{"compound": "monoclinic ZrO2", "space_group": "#14", "system": "Os substituting for Zr (OsZr), charge -1, spin 1/2, about C1 symmetry, nucleus: Os with 6 O at 2.01 to 2.21 Å, part of the defect and with the most spin", "method": "r2SCAN on HSE06 geometries", "remark": "transition-metal guests' couplings missed their lab check; the orbital term is left out, and may be large; the isotropic part lacks core polarization; in a test radical the isotropic part was over 25% off the all-electron value", "¹⁸⁹Os hyperfine anisotropy (A∥ − A_iso)/2 [MHz]": -55.1}